| Crystal | Symmetry | Case | Theory | Remark | Work function φ [eV] |
|---|---|---|---|---|---|
| monoclinic AgCaSr | C2/m, no. 12 | (110) slab, 4.0 Å slab | PBEsol | - | 2.6 |
| Au2InTh | - | (110) surface slab, ~12 Å thick, outermost Au replaced by Pd | HSE06 | - | 3.3 |
| tetragonal FeNi5Pd2 | I4/mmm, no. 139 | (100) slab, 3.6 Å slab | PBEsol+SOC | - | 5.0 |
| tetragonal Ge2LaPtRh | P4/nmm, no. 129 | (100) slab, 4.3 Å slab | PBEsol | - | 3.8 |
| rock-salt chromium(III) nitride | - | (001) slab, 6.1 Å slab | PBEsol | not the ground state | 4.1 |
| tetragonal CuNb3Ru4 | I4/mmm, no. 139 | (100) slab, 8.8 Å slab | r2SCAN | - | 4.6 |
| ScV2 | I4/mmm | (101) surface, 9.0 Å film | PBEsol | - | 3.6 |
| tetragonal Al3Ru2 | I4/mmm, no. 139 | (101) slab, 9.0 Å slab | BLYP | - | 3.4 |
| tetragonal Hf4NiSn | P4/mcc, no. 124 | (101) slab, 6.3 Å slab | r2SCAN+rVV10 | - | 3.9 |
| tetragonal Ge2Hf3 | P4/mbm, no. 127 | (101) slab, 6.5 Å slab | r2SCAN | - | 3.8 |
| TiRuRhZn | P4mm | (110) surface, 4.3 Å film | r2SCAN+SOC | - | 4.6 |
| tetragonal Ge6MgRh4 | I-42m, no. 121 | (001) slab, 13.6 Å slab | r2SCAN+SOC | - | 5.1 |
| hexagonal Ni3W | P6_3/mmc, no. 194 | (0001) slab, 4.2 Å slab | TM | - | 5.1 |
| kotulskite (PdTe) | P63/mmc | (11-20) surface, 6.2 Å film | LDA | - | 4.9 |
| Mo3Ge2Si4 | I4/mmm | (101) surface, 9.6 Å film | r2SCAN | - | 4.7 |
| tetragonal Cr8V | I4/mmm, no. 139 | (110) slab, 12.0 Å slab | LDA | - | 4.5 |
| orthorhombic AgAl3Ti2 | Cmmm, no. 65 | (010) slab, 6.2 Å slab | r2SCAN+SOC | - | 4.3 |
| orthorhombic Ag3F2Se | Immm, no. 71 | (010) slab, 7.7 Å slab | r2SCAN | doubtful | 5.1 |
| rhombohedral KTe2Zr | R3m, no. 160 | (11-20) slab, 8.1 Å slab | r2SCAN+SOC | - | 3.3 |
| tetragonal CrMo3 | P4/mmm, no. 123 | (110) slab, 6.5 Å slab | PBEsol | - | 4.8 |
| monoclinic CN5Nb4Ta2 | C2/m, no. 12 | (100) slab, 16.9 Å slab | PBEsol | - | 3.7 |
| tetragonal Co2CsS2 | I4/mmm, no. 139 | (100) slab, 5.6 Å slab | PBEsol | - | 3.5 |
| PdAg3 | - | (100) film, about 12 Å thick ({0001} on the underlying hexagonal axes), with Li for the outermost Ag | PBEsol | - | 3.8 |
| hexagonal Fe3Sn | P6_3/mmc, no. 194 | (10-10) slab, 13.9 Å slab | HSE06 | doubtful | 4.5 |
| tetragonal As2Fe4Y | P4_2/mnm, no. 136 | (100) slab, 3.6 Å slab | PBEsol | - | 4.4 |
| tetragonal AgCuHgS4Si | I-4, no. 82 | (100) slab, 13.8 Å slab | HSE06 | - | 5.8 |
| tetragonal Hf3Pd2Ti | P4mm, no. 99 | (110) slab, 4.6 Å slab | r2SCAN | - | 4.1 |
| MgNi4P2 | R-3m | (10-11) surface, 9.7 Å film | HSE06 | - | 4.6 |
| Ir2Mg6Rh | - | (0001) surface slab, ~8 Å thick, indexed on the ordered crystal's axes | r2SCAN | - | 3.2 |
| monoclinic Li8Pb3 | C2/m, no. 12 | (110) slab, 4.0 Å slab | HSE06 | - | 3.0 |
| cubic CoH6LaSr | F-43m, no. 216 | (110) slab, 10.3 Å slab | r2SCAN | doubtful | 2.9 |
| ScHfN | P3m1 | (11-20) surface, 6.4 Å film | optB88-vdW | - | 3.3 |